DFT results

formula	symmetry	system	theory	result	experiment
orthorhombic YZn2Ga	Cmcm, orthorhombic	-	WC	D(E) averaged from about 0.2 eV below to about 0.2 eV above EF 0.302 states/eV per atom	-
tetragonal Ta3B2	P4/mbm, tetragonal	-4.5% equibiaxial strain in (110), other strain components zero	r2SCAN	D(E) averaged from about 0.2 eV below to about 0.2 eV above EF 0.236 states/eV per atom; strain energy Es 116.2 meV/atom; mean in-plane normal stress in the tension-positive convention -36.42 GPa	-
TiTa2Nb4	C2/m	-	r2SCAN	D(E) averaged from about 0.2 eV below to about 0.2 eV above EF 1.360 states/eV per atom	-
hexagonal CoPd3	P63/mmc, hexagonal	-	r2SCAN+rVV10	D(E) averaged from about 0.2 eV below to about 0.2 eV above EF 1.036 states/eV per atom; spin polarization near EF -73.26 %; largest local spin magnetic moment μ_spin 2.332 μ_B	CoPd3 (phase not stated): ordered moment = 2 μB (for Co, neutron diffraction)
tetragonal Zr2Ir3CuSi4	P-4m2, tetragonal	-	HSE06	D(E) averaged from about 0.2 eV below to about 0.2 eV above EF 0.326 states/eV per atom	-
PtPdCuGa	P4mm	-	PBEsol	D(E) averaged from about 0.2 eV below to about 0.2 eV above EF 0.268 states/eV per atom; average electron speed at the Fermi level 8.641 10⁵ m/s; G_Hill 61.47 GPa; polycrystalline Young's modulus (Hill) 166.9 GPa; C11 284.4 GPa; C12 136.8 GPa	-
orthorhombic Au4InSb3	Cmmm, orthorhombic	under biaxial strain of -1.5% in the (010) plane	PBEsol	D(E) averaged from about 0.2 eV below to about 0.2 eV above EF 0.451 states/eV per atom; strain energy Es 6.096 meV/atom; mean in-plane normal stress in the tension-positive convention -2.966 GPa	-
trigonal Ti4W5	P-3m1, trigonal	+2% equibiaxial strain in (10-10), other strain components zero	r2SCAN	D(E) averaged from about 0.2 eV below to about 0.2 eV above EF 1.232 states/eV per atom; strain energy Es 17.23 meV/atom; mean in-plane normal stress in the tension-positive convention 8.130 GPa	-
tetragonal Fe2InSi	P4/mmm, tetragonal	-	LDA (VWN)	D(E) averaged from about 0.2 eV below to about 0.2 eV above EF 1.044 states/eV per atom; average electron speed at the Fermi level 2.320 10⁵ m/s; spin polarization near EF -48.14 %; largest local spin magnetic moment μ_spin 0.659 μ_B	-
tetragonal SrRh4P3	P4/mmm, tetragonal	-	LDA (VWN)	D(E) averaged from about 0.2 eV below to about 0.2 eV above EF 0.353 states/eV per atom	-
tetragonal europium oxyiodide	P4/nmm, tetragonal	-	r2SCAN+D3(BJ)	D(E) averaged from about 0.2 eV below to about 0.2 eV above EF 0.834 states/eV per atom; spin polarization near EF 87.87 %; largest local spin magnetic moment μ_spin 5.996 μ_B	-
monoclinic TiMo2Si3Ge3	C2, monoclinic	+2.4% [010] uniaxial strain, lateral dimensions fixed	PBEsol	D(E) averaged from about 0.2 eV below to about 0.2 eV above EF 0.399 states/eV per atom; strain energy Es 8.043 meV/atom; longitudinal stress in uniaxial tension (+) or compression (−) 7.219 GPa	-